Compound & Symmetry & System & Method & Remark & Formation energy [eV] \\
\hline
tetragonal Ti4Nb4Rh & No. 139 & neutral Ti vacancy, 27-atom supercell, elemental reference states & PBEsol & - & 2.83 \\
monoclinic Cd3ZnSSe3 & No. 6 & neutral Zn antisite on the Cd site (site 3 of 3), 32-atom supercell, elemental reference states & PBEsol & - & -0.09 \\
monoclinic K2CrOF5 & No. 15 & neutral K vacancy, 36-atom supercell, elemental reference states & r2SCAN+rVV10 & doubtful: it includes the strain energy of another functional's geometry & 6.19 \\
FrTl2Cl3 & I4/mmm & neutral Tl-on-Fr antisite, 30-atom cell, from the pure elements & PBEsol & - & 1.73 \\
monoclinic CdHg3ZnS5 & No. 8 & neutral Hg interstitial, 30-atom supercell, elemental reference states & r2SCAN+D3(BJ)-ATM & - & 1.53 \\
hexagonal Ta4SnC2As & No. 187 & neutral Ta interstitial, 32-atom supercell, elemental reference states & optB88-vdW & doubtful: it includes the strain energy of another functional's geometry & 5.97 \\
monoclinic PtCuTe4 & No. 10 & neutral Te vacancy (next to 1 Cu and 2 Pt), 48-atom supercell, elemental reference states & vdW-DF-C09 & doubtful: it includes the strain energy of another functional's geometry & 1.85 \\
rhombohedral CaYTeSe & No. 160 & neutral N at an interstitial site, 28-atom supercell, elemental reference states & WC & doubtful: it includes the strain energy of another functional's geometry & -2.00 \\